monoclinic bismuth tetratitanate (Bi₂Ti₄O₁₁) (No. 12) by HSE06 with spin-orbit coupling where it matters → effective mass of electrons 1.10 mₑ